Simulation summary

Formula, Space group, Method, Theoretical band gap [eV]
FeNi2LiO4, "I4/mmm, #139", r2SCANh, 2.92
PdMgSr, "Pnma, #62", DFT (r2SCAN), 0.00
rubidium metatitanate, "Cmcm, #63", hybrid DFT (HSE06), 5.16
Sc3SiS2, Immm, DFT (r2SCAN), 0.00
NH4SnF3, "Cm, #8", DD-RSH-CAM with spin-orbit coupling, 6.74
Ca3BO3As, "R-3c, #167", hybrid DFT (HSE06), 2.66
bismuth vanadate, "Pmn2_1, #31", DD-r2SCANH with spin-orbit coupling, 4.05
sodium tellurite, "P2_1/c, #14", r2SCAN+rVV10, 3.82